Computed values

rhombohedral Ag₄ScSn₃Te₈ (10-116) surface (R-3m); BEEF-vdW, on RPBE's structures; ΔE_ads of H* (DFT, BEEF-vdW): 0.22 eV; ΔE_CO* (BEEF-vdW): -0.58 eV; ΔE_H* − ΔE_CO* (BEEF-vdW): 0.80 eV
C40 NbSi2 (P6222), (0001) surface, slab: large; BEEF-vdW, on RPBE's structures; ΔE_ads of H* (DFT, BEEF-vdW): -0.24 eV
tetragonal pentaniobium trisilicide (001) surface (I4/mcm); BEEF-vdW, on RPBE's structures; ΔE_ads of H* (DFT, BEEF-vdW): -0.76 eV
tetragonal Ti₂CN (110) surface (P4/nmm), slab: large; BEEF-vdW, on RPBE's structures; ΔE_ads of H* (DFT, BEEF-vdW): 0.08 eV
inverse Heusler Fe₂CoSi (110) surface, slab: large; BEEF-vdW, on RPBE's structures; ΔE_ads of H* (DFT, BEEF-vdW): -0.61 eV; ΔE_ads of N* (DFT, BEEF-vdW): -0.51 eV; BEEF-vdW adsorption energy of H relative to that of N: -0.10 eV
tetragonal KIr₂Ge₂ (001) surface (I4/mmm), slab: large; BEEF-vdW, on RPBE's structures (remark: relaxed again to a c axis 11% longer than its try's); ΔE_ads of H* (DFT, BEEF-vdW): 0.21 eV; ΔE_CO* (BEEF-vdW): -0.40 eV; ΔE_H* − ΔE_CO* (BEEF-vdW): 0.61 eV
monoclinic IrPd₂₁Ge₈Te₆ (001) surface (Cm); BEEF-vdW, on RPBE's structures; ΔE_ads of H* (DFT, BEEF-vdW): 0.45 eV; ΔE_ads of S* (DFT, BEEF-vdW): 0.09 eV; BEEF-vdW adsorption energy of H relative to that of S: 0.36 eV
rock salt thorium nitride (100) surface (Fm-3m), slab: large; BEEF-vdW, on RPBE's structures; ΔE_ads of H* (DFT, BEEF-vdW): -0.50 eV
D024 HfPd₃ (0001) surface (P6₃/mmc); BEEF-vdW, on RPBE's structures; ΔE_ads of H* (DFT, BEEF-vdW): -0.36 eV; ΔE_CO* (BEEF-vdW): -0.90 eV; ΔE_H* − ΔE_CO* (BEEF-vdW): 0.55 eV
tetragonal Ni₅GaAs (001) surface (P4/mmm), slab: large; BEEF-vdW, on RPBE's structures; ΔE_ads of H* (DFT, BEEF-vdW): -0.61 eV; ΔE_ads of O* (DFT, BEEF-vdW): -0.25 eV; BEEF-vdW adsorption energy of H relative to that of O: -0.36 eV
Heusler YAu₂In (110) surface (Fm-3m); BEEF-vdW, on RPBE's structures; ΔE_ads of H* (DFT, BEEF-vdW): 0.11 eV; ΔE_ads of S* (DFT, BEEF-vdW): -1.92 eV; BEEF-vdW adsorption energy of H relative to that of S: 2.03 eV
CrB-type nickel monoboride (111) surface, slab: large; BEEF-vdW, on RPBE's structures; ΔE_ads of H* (DFT, BEEF-vdW): -0.31 eV; ΔE_ads of S* (DFT, BEEF-vdW): -1.43 eV; BEEF-vdW adsorption energy of H relative to that of S: 1.13 eV
tetragonal NbMoC (001) surface (P4/nmm), slab: large; BEEF-vdW, on RPBE's structures; ΔE_ads of H* (DFT, BEEF-vdW): -0.05 eV; ΔE_ads of S* (DFT, BEEF-vdW): -0.88 eV; BEEF-vdW adsorption energy of H relative to that of S: 0.83 eV
Hf2S3 (Fddd), (100) surface, slab: large; BEEF-vdW, on RPBE's structures; ΔE_ads of H* (DFT, BEEF-vdW): 0.06 eV
orthorhombic ScTa₂C₃ (010) surface (Immm), slab: large; BEEF-vdW, on RPBE's structures; ΔE_ads of H* (DFT, BEEF-vdW): -0.19 eV
PtSbPo (P213), (100) surface, slab: large; BEEF-vdW, on RPBE's structures; ΔE_ads of H* (DFT, BEEF-vdW): -0.02 eV; ΔE_CO* (BEEF-vdW): -0.52 eV; ΔE_H* − ΔE_CO* (BEEF-vdW): 0.50 eV
hexagonal Ti₂PN (10-10) surface (P6₃/mmc), slab: large; BEEF-vdW, on RPBE's structures; ΔE_ads of H* (DFT, BEEF-vdW): -0.21 eV
orthorhombic Ti₃NbGaGe₇ (001) surface (Pmm2); BEEF-vdW, on RPBE's structures; ΔE_ads of H* (DFT, BEEF-vdW): 0.07 eV; ΔE_ads of N* (DFT, BEEF-vdW): 0.07 eV; BEEF-vdW adsorption energy of H relative to that of N: 0.00 eV
hexagonal ZrAgZn (10-12) surface (P6₃/mmc); BEEF-vdW, on RPBE's structures; ΔE_ads of H* (DFT, BEEF-vdW): -0.24 eV; ΔE_CO* (BEEF-vdW): -1.70 eV; ΔE_H* − ΔE_CO* (BEEF-vdW): 1.46 eV
tetragonal Mg₃Ni₂ (101) surface (P4₂/mnm); BEEF-vdW, on RPBE's structures; ΔE_ads of H* (DFT, BEEF-vdW): -0.44 eV
cubic BaPtSn (110) surface (P2₁3); BEEF-vdW, on RPBE's structures; ΔE_ads of H* (DFT, BEEF-vdW): -0.25 eV; ΔE_CO* (BEEF-vdW): -1.17 eV; ΔE_H* − ΔE_CO* (BEEF-vdW): 0.92 eV
orthorhombic Ti₂NbPt₆ (301) surface (Immm), slab: large; BEEF-vdW, on RPBE's structures; ΔE_ads of H* (DFT, BEEF-vdW): -0.28 eV
rhombohedral NiCo₃Ge₆Te₆ (10-11) surface (R-3), slab: large; BEEF-vdW, on RPBE's structures; ΔE_ads of H* (DFT, BEEF-vdW): -0.15 eV
TaMoS3 (P6322), (0001) surface, slab: large; BEEF-vdW, on RPBE's structures; ΔE_ads of H* (DFT, BEEF-vdW): -0.72 eV; ΔE_ads of N* (DFT, BEEF-vdW): -1.61 eV; BEEF-vdW adsorption energy of H relative to that of N: 0.89 eV